Calculated properties

| Crystal | Space group | Functional | Calculated band gap Eg [eV] |
|---|---|---|---|
| Li2Al2SSe3 | C2 | DSH | 4.88 |